Calculations on an O atom (bonded to 4 Zn; 3.15 Å from the defect) at interstitial H (charge -1; as H on metal; nearest metals Zn at 1.7 Å, In at 1.9 Å, Ga at 2.9 Å, In at 3.1 Å and Ga at 3.5 Å) in amorphous InGaZnO$_4$ cooled from the melt at 270 K/ps with r2SCAN (remark: such values missed their lab check; a learned potential made the glass; usually not the lowest form at this charge; includes a lasting rearrangement of the glass) yield a ¹⁷O C_Q of -1.65 MHz and a η$_Q$ of 0.77.